Crystal	System	Method	Remark	Result
clean GaN(10-10) slab	Cl atom (bonded to Ga of the surface) of reacted SiCl4 (split into Cl3Si (on Ga and N) and Cl (on Ga)), coverage 1.01 per nm²	r2SCAN+rVV10	other products may be lower	bond length Cl-Ga (to the surface) 2.17 Å; height above the adsorbate-free surface's top heavy atom 2.1 Å
clean NiSi(010) (Pnma setting, b the shortest axis)	Cl atom (bonded to Ga, and to Ni of the surface) of intact adsorbed GaCl3, coverage 0.89 per nm²	r2SCAN+rVV10	the thin slab distorts; the surface is metastable, as it has a lower form; partly dissociated, with a bond stretched by over 18%; at best metastable, as a reacted form is lower	bond length Cl-Ga 2.30 Å; bond length Cl-Ni (to the surface) 2.34 Å; height above the adsorbate-free surface's top heavy atom 2.3 Å
hydroxylated (0001) surface of α-Al2O3 with a bridging OH density of 15.3 nm⁻²	Cl atom (in Cl3Ga; bonded to Ga; accepting an H bond from O; one of 6 alike) of reacted Ga2Cl6 (split into 2 × Cl3Ga (on O)), coverage 0.73 per nm²	r2SCAN+rVV10	other products may be lower	bond length Cl-Ga 2.17 Å; hydrogen-bond length from H to its acceptor (accepted from O) 2.16 Å; height above the adsorbate-free surface's top heavy atom 2.9 Å